Computed values

Formula & Symmetry & Functional & Result \\
\hline
SnZn$_{2}$Ca$_{8}$ & Imm2, #44 & r2SCAN & closest Ca–Zn contact distance 3.09 Å; closest Ca–Sn contact distance 3.15 Å \\
In$_{3}$Au$_{8}$Ca & R3m, #160 & r2SCAN & first-neighbor distance r(Au–Au) 2.75 Å; closest Au–In contact distance 3.10 Å; closest Ca–Au contact distance 3.24 Å \\